We ran r2SCAN on HSE06 geometries on Mo_In in bixbyite In₂O₃ in Ia3̄, cubic (charge +2, spin 1/2, on the In site with 6 O at a mean 2.19 Å, about C2 symmetry) and found that its N↑ − N↓ summed over all In atoms is 0.04 electrons, its N↑ − N↓ summed over all Mo atoms is 0.79 electrons and its N↑ − N↓ summed over all O atoms is 0.16 electrons.